Simulation summary

compound & space group & system & method & remark & result \\
\hline
Ra2Pt & Fm-3m & - & PBEsol, harmonic & - & PBEsol frequency of the lowest zone-center optical mode (imaginary given as negative) 67 cm-1; PBEsol wavenumber of the highest mode at q = 0 with no LO-TO correction 76 cm-1; PBEsol-calculated frequency of the lowest-lying cell-doubling phonon (negative for an unstable mode) 14 cm-1; PBEsol frequency of the most unstable phonon mode (negative, or 0 if no mode is unstable) 0 cm-1; highest phonon frequency calculated with PBEsol 92 cm-1; ⟨ω$_{ph}$⟩ from PBEsol 57 cm-1 \\
HfO2: polar orthorhombic HfO2 with 1 C and 1 Zr added, and 1 Hf and 2 O removed, in charge state +2, structure b5d69c & - & - & PBEsol & - & energy change from the start 0.44 eV \\
CsCo3O6 & P-31m & neutral O vacancy & r2SCAN meta-GGA & - & change in net spin moment caused by a single vacancy 0.00 μB \\
dilute solid solution of antimony in gold held at 115 °C and −1 GPa & - & - & PBEsol barriers and modes in the five-frequency model & positive pressure is hydrostatic tension & log10 impurity diffusivity [cm^2/s] -17.79 \\